Calculations on C trapped at a vacancy in Au (Fm-3m) (C next to 5 Au) with r²SCAN yield a partial charge on carbon from Bader analysis of -0.37 e and a C Bader volume of 8.7 Å³.
Calculations on a C atom (in C4F3; bonded to F and 2 C) of reacted hexafluorobutadiene (split into 3 × F (on Al) and C4F3 (on Al and N)) on bare (10-10) face of AlN (at a coverage of 1.08/nm²) with r2SCAN on r2SCAN+rVV10 geometries (remark: other products may be lower) yield a net Bader charge of the carbon atom in the ground state of 0.59 e, a final-state Bader charge of C, including the core-hole charge of -0.51 e and an extra electrons in the adsorbate's Bader volumes with the core hole relative to the ground state (overestimate of charge transfer) of 0.41.